DFT results

Hf1 O6 Pb2 Sn1 in No. 87 by MACE-MPA-0 (machine-learned potential) => formation energy from the elements -2.14 eV per atom